DFT-r2SCAN gives Ta_i diffusion in ditungsten nitride (W2N) (I41/amd, tetragonal) (remark: not checked against measurements; the host's order may not be its lowest; the ideal crystal is unstable in this method) a ΔE (true interstitial − most stable form, on a host atom's site) of 1.17 eV.